{"compound": "LuNiAl4", "space_group": "Cmcm", "system": "DFT-r2SCAN optimised structure, a0 < c0 < b0", "method": "r2SCAN + spin-orbit coupling + Boltzmann transport with a constant relaxation time", "remark": "the same calculation in r2SCAN missed its lab check on Hall coefficients for a constant mean free path; so anisotropic that a polycrystal's value can lie far from the mean", "ordinary Hall effect (OHE) coefficient in a weak a-axis magnetic field at 295 K (negative for electrons) [×10⁻¹⁰ m³/C]": 2.15, "ordinary RH at 295 K (H ∥ b, low-field limit, negative if electron-like) [×10⁻¹⁰ m³/C]": 1.12, "RH (ordinary, B → 0, B ∥ c, T = 295 K, negative if electron-like) [×10⁻¹⁰ m³/C]": 0.631, "direction-averaged ordinary low-field Hall coefficient RH at 295 K (negative for electrons) [×10⁻¹⁰ m³/C]": 1.30}
{"compound": "ZrPtGe", "space_group": "Pnma", "system": "crystal structure from r2SCAN, cell edges b, a, c in order of increasing length", "method": "HSE06 + Boltzmann transport with a constant mean free path", "remark": "the same calculation in r2SCAN missed its lab check; its Fermi surface is small, so slight doping could change this greatly", "ordinary Hall effect (OHE) coefficient in a weak a-axis magnetic field at 295 K (negative for electrons) [×10⁻¹⁰ m³/C]": -239, "ordinary RH at 295 K (H ∥ b, low-field limit, negative if electron-like) [×10⁻¹⁰ m³/C]": 62.9, "RH (ordinary, B → 0, B ∥ c, T = 295 K, negative if electron-like) [×10⁻¹⁰ m³/C]": 133, "direction-averaged ordinary low-field Hall coefficient RH at 295 K (negative for electrons) [×10⁻¹⁰ m³/C]": -14.4}